bare TiN(100), reaction [C8H17O3P]H* + MoO2Cl2 → [C8H17O3P]MoOCl2(OH)* at a full inhibitor layer of octylphosphonic acid (bound by OctPO3H2 → PC8H18O3* + ½ H2; 5.0 per nm²), 1.78 nm² cell; r2SCAN+rVV10 (remark: not checked against measurements); reaction energy to the adsorbed products, relative to the separated reactants: -2.08 eV
NH$_2$/H-terminated Si(100)-(2×1) (one of each per dimer, all NH$_2$ on the same side of the dimer row), MoCl5 adsorbed, in-plane cell area 1.18 nm²; r2SCAN+rVV10 (remark: includes a rearrangement of the surface; the adsorbed molecule has a nearly broken bond); minimum Cl(molecule)–Si(surface) distance: 2.12 Å; minimum Cl(molecule)–H(surface) distance: 2.25 Å; maximum relative elongation of the molecule's Mo–Cl bonds on adsorption: 21 %
a-HfO$_2$ with an OH site density of 6.7 sites/nm², reaction O-H* + acetone → O-(acetone·H)*, in-plane cell area 1.19 nm²; r2SCAN+rVV10 (remark: includes a surface proton's move; one patch of a glass that a learned potential made); H-O distance of the bond formed in the reaction, in the product geometry: 0.99 Å; C-O distance of the bond formed in the reaction, in the product geometry: 1.47 Å
bare Ta(110), reaction Ru(EtCp)2 → C14H17Ru* + H* (by C-H scission; Ru(EtCp)2 = bis(ethylcyclopentadienyl)ruthenium), 1.23 nm² cell; RPBE//r2SCAN+rVV10 (remark: r2SCAN+rVV10 missed its lab check on barriers); TS energy relative to separated reactants: -0.48 eV
bare Cu(111), reaction [C6H6N]* + Hf(OiPr)4 → OiPr* + [C6H6N]Hf(OiPr)3 (Hf(OiPr)4 = tetraisopropoxohafnium) at a full inhibitor layer of aniline (bound by aniline → C6H6N* + ½ H2; 5.4 per nm²), 1.48 nm² cell, gas at 10 Pa; transition-state theory on r2SCAN+rVV10 (remark: not checked against measurements; a surface atom is drawn up, over an unknown barrier; an inhibitor lifts off the surface, over an unknown barrier; an unconfirmed saddle; the product can fall back, so it assumes a further step that takes 1 s; with estimated vibrations); log10(r$_{net}$ / s⁻¹) per site at 150 °C, competing reactions neglected: -28.3
bare (0001) face of cobalt, dicarbonyl(cyclopentadienyl)(ethyl)ruthenium adsorbed, 10 Pa gas pressure, 0.84 nm² cell; transition-state theory on r2SCAN+rVV10; log10 θ$_{mol}$,eq (fractional, non-reactive) at 250 °C: 0.0
amorphous SiO2 with 4.1 OH per nm², MoCl5 adsorbed on a full inhibitor layer of (dimethylamino)dimethyl(octyl)silane (bound by SiMe2(nOct)(NMe2) + H* → SiC10H23* + C2H7N; 2.8 per nm²), 1.45 nm² cell; optB88-vdW//r2SCAN+rVV10 (remark: not checked against measurements; one patch of a glass that a learned potential made; the slab has a lower form); energy change on adsorption of the intact molecule (negative if bound): -1.14 eV
bare W(110), MoO2Cl2 adsorbed on a full inhibitor layer of aniline (bound by aniline → C6H6N* + ½ H2; 2.7 per nm²), less one molecule per cell,, 1.48 nm² cell; transition-state theory on rev-vdW-DF2//r2SCAN+rVV10 (remark: not checked against measurements; with estimated vibrations); Arrhenius activation energy for molecular desorption (400 °C): 5.03 eV; log10(k$_{des}$/s⁻¹) for molecular desorption at 250 °C: -30.5; log10(k$_{des}$/s⁻¹) for molecular desorption at 400 °C: -19.6; log10(k$_{des}$/s⁻¹) for molecular desorption at 550 °C: -12.8